First-principles data

hexagonal Ga2Pr2I (No. 194) / HSE06 hybrid DFT (remark: 4f levels left out) / calculated band gap 0.0 eV